{"formula": "amorphous Ga-Zn-O with Ga:Zn = 2:1", "case": "O atom (neighbours Ga at 1.87 Å (which has 4 O), Ga at 1.94 Å (4 O), Zn at 2.06 Å (3 O), Zn at 2.07 Å (5 O); 3.0 Å from the defect) at an O vacancy (charge 0; the missing O was bonded to 2 Ga and 1 Zn; nearest metals Zn at 1.3 Å, Ga at 1.6 Å, Ga at 2.8 Å, Ga at 3.2 Å and Ga at 3.5 Å)", "xc": "DFT (r2SCAN)", "remark": "not checked against measurements; a learned potential made the glass; includes a lasting rearrangement of the glass; with the core hole its sign may differ", "initial-state O 1s binding-energy shift (relative to its element's mean in the defect-free film) [eV]": 0.33, "initial-state O 1s binding-energy shift (relative to the same atom without the defect) [eV]": 0.92}
{"formula": "amorphous indium gallium zinc oxide with an atomic ratio of In:Ga:Zn = 3:1:1", "case": "O atom (bonded to 2 In and 2 Zn; 3.87 Å from the defect) at interstitial H (charge +1; as a hydroxyl; nearest metals In at 2.5 Å, Ga at 2.6 Å, In at 2.7 Å, In at 2.7 Å and In at 2.7 Å)", "xc": "DFT (r2SCAN)", "remark": "not checked against measurements; a learned potential made the glass; without the cell's charged background, about 0.2 eV higher per unit of positive charge; with the core hole its sign may differ", "initial-state O 1s binding-energy shift (relative to its element's mean in the defect-free film) [eV]": -0.25, "initial-state O 1s binding-energy shift (relative to the same atom without the defect) [eV]": 0.06}
{"formula": "amorphous In-Ga-O with In:Ga = 1:5", "case": "O atom (bonded to 2 In and 1 Ga; 2.77 Å from the defect) at an O vacancy holding two H (charge 0; as two H on metals; the missing O was bonded to 3 Ga; nearest metals Ga at 2.0 Å, Ga at 2.1 Å, Ga at 2.5 Å, Ga at 3.4 Å and In at 3.5 Å)", "xc": "DFT (r2SCAN)", "remark": "not checked against measurements; a learned potential made the glass; with the core hole its sign may differ", "initial-state O 1s binding-energy shift (relative to its element's mean in the defect-free film) [eV]": -0.74, "initial-state O 1s binding-energy shift (relative to the same atom without the defect) [eV]": 0.18}
{"formula": "amorphous In-Zn oxide (In:Zn = 2:1)", "case": "O atom (bonded to 3 In and 1 Zn; 3.38 Å from the defect) at an O vacancy (charge +2; the missing O was bonded to 3 In; nearest metals In at 2.0 Å, In at 2.0 Å, In at 2.2 Å, In at 3.4 Å and In at 3.4 Å)", "xc": "DFT (r2SCAN)", "remark": "not checked against measurements; a learned potential made the glass; without the cell's charged background, about 0.2 eV higher per unit of positive charge; with the core hole its sign may differ", "initial-state O 1s binding-energy shift (relative to its element's mean in the defect-free film) [eV]": -0.16, "initial-state O 1s binding-energy shift (relative to the same atom without the defect) [eV]": -0.29}